DFT results

With GGA-PBEsol, we obtain for Al3Sc (space group Pm-3m) (L12 structure, in biaxial tension in (111), equal strains in the plane, free along its normal) (remark: past the first instability in r2SCAN) a mean in-plane true stress σ_∥ (biaxial ε = 24%) of 13.9 GPa and a mean in-plane true stress σ_∥ (biaxial ε = 26%) of 13.2 GPa.
Calculations on the H interstitial near the amorphous Al2O3/bixbyite In2O3(001) interface (2.1 Å into the bixbyite In2O3 from interface 1, bonded to 1 O at charge +1, bonded to 1 In at charge -1, Fermi level at the VBM of bixbyite In2O3, against H2 molecules) with HISS (remark: one site in one model; not converged with the cell's size; not checked against measurements) yield an E^f (q = -1) of 5.28 eV.